Computed values

a-BeTiO3 on top of GaN by r2SCAN with hybrid band edges (remark: a learned potential made the glass) -> ΔEv (barrier for holes) 1.137 eV
Fd-3m HfW2(111) on R-3 CrBr3(0001) by r2SCAN+rVV10 (remark: this method failed a lab check: work of separation) -> interface separation energy 1.66 J m-2
tetragonal Bi2O2Se(103)/orthorhombic MgB7(010) interface by r2SCAN+rVV10 -> interface separation energy 2.31 J m-2, shortest distance across the interface 1.41 Å, interface dipole Δ 0.70 eV
tetragonal Zr3GeO8(001)/t-HfO2(001) interface by r2SCAN+rVV10 -> interface separation energy 3.36 J m-2, shortest distance across the interface 2.13 Å, interface dipole Δ -0.43 eV
I41md TaP(001) on R-3 ZnSnF6(01-12) by r2SCAN+rVV10 with HSE06 band edges (remark: this method failed a lab check: a barrier's change between two metals on one substrate) -> ΦBn 0.71 eV, ΦBp 5.61 eV
monolayer ZrSe3 on graphite by r2SCAN+rVV10 -> unrelaxed separation energy per unit area 0.299 J m-2, vertical distance between the monolayer and the surface 3.523 Å, work function Φ of the contact 4.524 eV, vacuum level (VL) shift due to the added sheet 0.397 eV
Pt(111)/TaN-terminated ε-Fe2N-structured Ta2N(−12−11) stack by r2SCAN+rVV10 -> interface distance d_int 2.17 Å
interface between Ni3Mg and a-Al2O3 by r2SCAN with HSE06 band edges (remark: a learned potential made the glass; doubtful) -> ΦBp 4.73 eV
a-Ho0.6Al0.4O1.5 on top of GaN by r²SCAN (remark: a learned potential made the glass) -> volumetric mass density of the gate dielectric 6.578 g cm⁻³, electronic contribution to the insulator's dielectric constant 3.367
cubic PdCu3(100)/tetragonal BiOF(001) interface by r2SCAN+rVV10 -> shortest distance across the interface 2.10 Å, interface dipole Δ 0.69 eV
Si(110)/PtIn2 interface by r²SCAN -> specific interface energy γi 0.80 J m-2
a-Ga0.5Si0.5O1.5N0.17 on top of 4H-SiC by dielectric-dependent PBE0 (remark: a learned potential made the glass) -> computed dielectric film band gap (Eg) 6.356 eV